formula; symmetry; case; method; remark; result
TiCuS₂; R3m, no. 160; -; r2SCAN meta-GGA; -; E_f -1.11 eV/atom
Mo₂FeNiSr₂Ba₂O₁₂; R3̄m, no. 166; -; r2SCAN meta-GGA; -; "D_calc 6.23 g cm⁻³; energy relative to competing phases 21 meV per atom; cohesive energy of the solid 5.66 eV/atom; density of states at the Fermi level 0.15 per eV per atom"
Ga₁₁Ni₂₁Ba₄; Pmm2, no. 25; -; r2SCAN meta-GGA; -; "D_calc 7.37 g cm⁻³; energy relative to competing phases 71 meV per atom; cohesive energy of the solid 4.07 eV/atom; density of states at the Fermi level 0.65 per eV per atom"
HfGa₃YCa₂Si₂O₁₄; C2, no. 5; -; HSE06 hybrid DFT; -; E_f -2.88 eV/atom
GaNi₂NaO₆; Pmm2, no. 25; -; r2SCAN+U+rVV10; -; E_f -1.27 eV/atom
SmRuGe; I4/mmm; -; r2SCAN meta-GGA; -; "D_calc 8.67 g cm⁻³; energy relative to competing phases 25 meV per atom; density of states at the Fermi level 0.69 per eV per atom"
4H-strontium manganese trioxide(112̄0); -; -; r2SCAN meta-GGA; -; E_surf 1.30 J m⁻²
AlMoSi(110); C2, no. 5; -; r2SCAN meta-GGA; -; E_surf 2.13 J m⁻²
In₁₇Li₃N₁₈; Pm, no. 6; -; r2SCAN meta-GGA; -; E_f -0.13 eV/atom
Hf₃GeO₈; I4̄2m, no. 121; vacant oxygen site (Va_O); r2SCAN, against HSE06's band edges; -; "depth of the V_O donor level below the conduction band edge 3.51 eV; energy of the defect's acceptor level (E_VBM = 0) 5.33 eV; ionization energy of the deepest defect level, measured from the nearer band edge 2.87 eV"
AcNi2As2; Pnma; (001) surface, no spin; r2SCAN meta-GGA; -; E_surf 1.14 J m⁻²
samarium monoaluminate perovskite(112); -; -; r2SCAN meta-GGA; 4f levels left out; ionisation energy 6.68 eV